DFT results

At the mBJ level, orthorhombic Cd$_{2}$HgS$_{2}$Se (Imm2, #44) shows a direction-averaged hole mass m$_{h}$ (harmonic mean) of 0.429 m_e.